* LaRuIrAsP in C222, no. 21: r2SCAN+SOC formation enthalpy -0.98 eV per atom
* SrRuTeO<sub>6</sub> in P312, no. 149, -2.25% biaxial strain in the (0001) plane: mTASK calculated band gap 0.58 eV
* TlPbI<sub>3</sub> in Cmcm, no. 63: HSE06@PBE calculated smallest valence-to-conduction band gap at the same k-point 2.771 eV [expt.: band gap 2.3 eV]
* Fe<sub>5</sub>Co<sub>6</sub>Pb in Immm, no. 71: hybrid DFT (HSE06) (remark: doubtful: it includes the strain energy of another functional's geometry) formation enthalpy -0.22 eV per atom